With r²SCAN, we obtain for the interchange of one Cr atom and one N atom in CrN [No. 187] (charge: 0) (remark: ends as another defect, in which an exchanged atom lies far from the site that it was given) an energy required to interchange two atoms on nearby lattice sites of 8.99 eV. Calculations on Nd and Zn on each other's sites in NdZn11 [I41/amd] (charge: 0) with r²SCAN (remark: ends as another defect, in which an exchanged atom lies far from the site that it was given) yield an energy required to interchange two atoms on nearby lattice sites of 3.50 eV.